First-principles data

TiNbS4 in Pmn2_1, No. 31 was studied in PBE, where its enthalpy of formation equals -1.08 eV atom⁻¹.
Within r2SCAN, InGaAsBi in R3m, No. 160 is found to have an enthalpy of formation of -0.21 eV atom⁻¹.
scandium orthotantalate in P-1, No. 2 was studied in revTPSS (remark: doubtful: it includes the strain energy of another functional's geometry), where its enthalpy of formation equals -3.16 eV atom⁻¹.
Hg3CdI3Br5 in Pmm2, No. 25 was studied in MACE-MPA-0+D3(BJ) (machine-learned potential), where its enthalpy of formation equals -0.74 eV atom⁻¹.
wurtzite gallium monophosphide was studied in PBE+D3 (remark: doubtful: it includes the strain energy of another functional's geometry), where its enthalpy of formation equals -0.42 eV atom⁻¹. When GaP (zincblende, F-43m) is measured, the formation enthalpy is -102.5 kJ/mol (300 K).
Hf3SSe5 in Cm, No. 8 was studied in PET-OMAD-S+D3(BJ) (machine-learned potential), where its enthalpy of formation equals -1.37 eV atom⁻¹.
In3Al3P4As2 in Cm, No. 8 was studied in LAK (remark: doubtful: it includes the strain energy of another functional's geometry), where its enthalpy of formation equals -0.53 eV atom⁻¹.
Within PBEsol, GaAlInScO6 in R3, No. 146 is found to have an enthalpy of formation of -2.56 eV atom⁻¹.
Within PBEsol, NiPdGe2 in Pmc2_1, No. 26 is found to have an enthalpy of formation of -0.43 eV atom⁻¹.
IrNbSi in Pnma, No. 62 was studied in LDA (remark: doubtful: it includes the strain energy of another functional's geometry), where its enthalpy of formation equals -0.90 eV atom⁻¹.
Within optB88-vdW, a sheet of HfSn2Se6 in C2/m (1 layer) is found to have an enthalpy of formation of -0.54 eV atom⁻¹.
ZnMg2CdTe4 in Pm, No. 6 was studied in LDA, where its enthalpy of formation equals -0.59 eV atom⁻¹.